rev-vdW-DF2 predicts that AgBiTe2 (space group P3m1) has a ΔEf of -0.1 eV/atom.

DFT-PBE predicts that Ni₃Sc₁₂Zn₄ (space group R3) has a ΔEf of -0.3 eV/atom.

optB86b-vdW gives PdSi2Se5 (space group Amm2) a ΔEf of -0.4 eV/atom.

r2SCAN+rVV10 predicts that Cl₄CuRb₂ (space group Cmce) has a ΔEf of -1.7 eV/atom.

DFT (r2SCAN) predicts that CoNaO₄Sn (space group P4₁22) has a ΔEf of -1.6 eV/atom.

hybrid DFT (HSE06) predicts that CsYW2O8 (space group P4/nnc) has a ΔEf of -2.6 eV/atom.

DFT (r2SCAN) gives CrLi₄N₄Ni (space group P2/c) a ΔEf of -0.4 eV/atom.

DFT (r2SCAN) predicts that CuPtSi (space group Pnma) has a ΔEf of -0.4 eV/atom.

DFT-PBE gives B₆La (space group Pm-3m) a ΔEf of -0.6 eV/atom. Measurements on it find a formation enthalpy of -400.4 kJ/mol, or -0.5928 eV/atom (298 K, solution calorimetry in Pt).

DFT-PBE gives S₈Te₃Tl₄ (space group R32) a ΔEf of -0.1 eV/atom.

r2SCAN+rVV10 predicts that Gd(OH)₂Cl·H₂O (space group P2₁/m) has a ΔEf of -1.9 eV/atom.

DFT (r2SCAN) gives VRu3IrBe3 (space group R-3m) a ΔEf of -0.4 eV/atom.

DFT (r2SCAN) predicts that CsRbTe (space group Pnma) has a ΔEf of -1.2 eV/atom.

DFT (r2SCAN) gives BaS₅Si₂ (space group R-3c) a ΔEf of -1.3 eV/atom.

DFT (r2SCAN) predicts that As₂Ba₂Cr₃O₂ (space group I4/mmm) has a ΔEf of -1.5 eV/atom.

DFT-PBE gives Bi₃Br₂GeIr (space group Cm) a ΔEf of -0.3 eV/atom.

DFT (r2SCAN) predicts that Ni2HfSb (space group P63/mmc) has a ΔEf of -0.5 eV/atom.

DFT-PBEsol predicts that Cl₃Li₂Na (space group P2₁/c) has a ΔEf of -1.8 eV/atom.

DFT-PBE predicts that Na2TeO3 (space group P31) has a ΔEf of -1.4 eV/atom. As measured, Na2TeO3 (P21/c) has a formation enthalpy of -1003 kJ/mol.

r2SCAN+U predicts that In₄Mn₂O₉ (space group Cm) has a ΔEf of -1.9 eV/atom.

DFT (r2SCAN) gives NaLaMg7As6 (space group R3) a ΔEf of -0.9 eV/atom.

DFT-PBE predicts that ClCrSe (space group P3m1) has a ΔEf of -0.8 eV/atom.

r2SCAN+rVV10 gives Cl₆HgZn₂ (space group C2/m) a ΔEf of -1.2 eV/atom.

hybrid DFT (HSE06) predicts that elpasolite AlCs₂F₆K has a ΔEf of -3.3 eV/atom.